Simulation summary

Cu2CoCl4 in I-42m
functional: HSE06
calculated smallest direct band-gap energy Eg,dir: 3.08 eV

BaRuV₂O₈ in #147
functional: HSE06
calculated smallest direct band-gap energy Eg,dir: 1.92 eV

NaAg₃S₂ in #227
functional: HSE06
calculated smallest direct band-gap energy Eg,dir: 1.95 eV
calculated fundamental gap including spin–orbit effects: 1.95 eV

CsCdAs in P4/nmm
functional: HSE06
calculated smallest direct band-gap energy Eg,dir: 0.89 eV
calculated fundamental gap including spin–orbit effects: 0.70 eV

C10H12BN3O2 in Pc
functional: HSE06
calculated smallest direct band-gap energy Eg,dir: 3.97 eV
calculated fundamental gap including spin–orbit effects: 3.97 eV

CaNbO₄ in #2
functional: HSE06
calculated smallest direct band-gap energy Eg,dir: 4.75 eV
calculated fundamental gap including spin–orbit effects: 4.70 eV

Cs₃HoY₂Se₆ in #12
functional: HSE06
remark: 4f levels left out
calculated smallest direct band-gap energy Eg,dir: 3.07 eV

ScMgRhSn in #216
functional: r2SCAN
calculated smallest direct band-gap energy Eg,dir: 1.24 eV
calculated fundamental gap including spin–orbit effects: 0.42 eV

Tl₃Tb₂DyTe₆ in #12
functional: HSE06
remark: 4f levels left out
calculated smallest direct band-gap energy Eg,dir: 1.63 eV
calculated fundamental gap including spin–orbit effects: 0.82 eV
calculated Eg^dir (with SOC): 1.38 eV

Ag₃Pd₃GaO₈ in #12
functional: HSE06
calculated smallest direct band-gap energy Eg,dir: 1.34 eV

Rb2SnAsH in P21/m
functional: HSE06
calculated smallest direct band-gap energy Eg,dir: 1.09 eV
calculated fundamental gap including spin–orbit effects: 1.08 eV
calculated Eg^dir (with SOC): 1.08 eV

pyrochlore Pb₂Eu₂O₇
functional: HSE06
calculated smallest direct band-gap energy Eg,dir: 2.23 eV

Ag3VCl2F6 in C2/m
functional: HSE06
calculated smallest direct band-gap energy Eg,dir: 1.26 eV
calculated fundamental gap including spin–orbit effects: 1.22 eV

Pu₂Br₅ in #11
functional: HSE06
calculated smallest direct band-gap energy Eg,dir: 0.15 eV

C₄H₈N₁₀O₄ in #14
functional: r²SCAN+rVV10
calculated smallest direct band-gap energy Eg,dir: 3.79 eV

Li₅ReO₆ in #12
functional: HSE06
calculated smallest direct band-gap energy Eg,dir: 3.72 eV
calculated fundamental gap including spin–orbit effects: 3.54 eV
calculated Eg^dir (with SOC): 3.63 eV

Tl3Sm3NpS8 in R-3m
functional: HSE06
remark: 4f levels left out
calculated smallest direct band-gap energy Eg,dir: 1.91 eV

SrBi4S7 in Cm
functional: HSE06
calculated smallest direct band-gap energy Eg,dir: 1.81 eV
calculated fundamental gap including spin–orbit effects: 1.03 eV
calculated Eg^dir (with SOC): 1.23 eV

Cs₄CuP₂Cl₁₂ in #12
functional: HSE06
calculated smallest direct band-gap energy Eg,dir: 2.24 eV

C₁₇H₁₆BrNO₃S in #2
functional: HSE06
calculated smallest direct band-gap energy Eg,dir: 4.13 eV
calculated fundamental gap including spin–orbit effects: 4.13 eV

Cs₅OsO₆ in #12
functional: HSE06
calculated smallest direct band-gap energy Eg,dir: 1.29 eV

Rb₃AgI₂ in #139
functional: r²SCAN+rVV10
calculated smallest direct band-gap energy Eg,dir: 2.05 eV
calculated fundamental gap including spin–orbit effects: 2.02 eV

FrZnNiF₆ in #74
functional: HSE06
calculated smallest direct band-gap energy Eg,dir: 2.98 eV
calculated fundamental gap including spin–orbit effects: 2.94 eV

AgPd(CO₃)₂ in #2
functional: r2SCAN
calculated smallest direct band-gap energy Eg,dir: 0.76 eV